First-principles data

crystal  space group  system  theory  theoretical band gap [eV]  lab value
ordered GaSe₀.₅S₀.₅  R3m  +2% biaxial strain parallel to (0001)  HSE06@PBE  1.57  -
cesium dysprosium oxide CsDyO₂  R-3m  lattice fixed to that of RbDyO₂  DFT-HSE06  0.00  -
C₄H₄FN₃O  P2₁/c  under an applied pressure of 4 GPa  DD-r²SCANH  5.71  -
intermetallic Ir₅Ni₃  I-4m2  -1.6% biaxial strain parallel to (001)  DFT-HSE06  0.00  -
intermetallic MnCoBi₃  Cmmm  lattice fixed to that of MnRhBi₃  DFT-r2SCAN  0.00  -
Nb2Os3Sn2  R3m  -  DFT-HSE06  0.71  -
Sc₂AsTe  R-3m  +3% axial strain in the [11-20] direction  DFT (LDA)  0.00  -
intermetallic RuIn₃  P4₂/mnm  +2% biaxial strain parallel to (110)  PBEsol+DMFT  0.23  -
orthorhombic SrSnO₃  Pnma  [001], [010] shear strain component = +1.8%  GW (G0W0@r²SCAN)  3.95  unstrained SrSnO3 (perovskite, Pnma): optical gap 4.06 eV
ordered Ba₀.₂₅Sr₀.₇₅O₂  Pmm2  [001], [100] shear strain component = +3.38%  GW (G0W0@PBEsol)  4.78  -
NdAgIn3  I4mm  -  mBEEF  0.00  -
Al₄InP₂Sb₃  Imm2  -  revPBE0  2.15  -
YZr2Rh4Zn  R-3m  -  DFT-PBEsol  0.00  -
B-Ta₂O₅  C2/c  -2% biaxial strain parallel to (100)  evGW@r²SCAN  5.17  Ta2O5 (phase not stated): band gap 4.0 eV (n-type)
LuZnSbO  P4/nmm  -  DFT-r2SCAN  0.33  -
intermetallic Ag₂AuCu₅  Imma  -  DFT-r2SCAN  0.00  -
intermetallic MnFe₃Co₃  Fmm2  -1.2% axial strain in the [010] direction  PBEsol+DMFT  0.00  -
lead magnesium selenide Pb₃MgSe₄  R-3m  -0.75% axial strain in the [1-100] direction  DFT-HSE06  0.68  -
intermetallic Ca₅PdAg₄  P4/mmm  +1% [100] uniaxial strain, lateral dimensions fixed  DFT-HSE06  0.00  -
C₄H₆N₄O₃Se₂  P-1  under an applied pressure of 2 GPa  rVV10  2.75  -
titanium chromium sulfide TiCr₂S₆  C2/m  +1.5% axial strain in the [010] direction  TASK  0.00  -
M'-LuTaO4  P2/c  -0.75% biaxial strain in the (010) plane  DFT-r2SCAN  4.58  -
Co2Pb3  P-3m1  -  PBEsol+SOC  0.00  -
Mg₂SnSiN₄  Aem2  -  DFT-PBEsol  1.45  -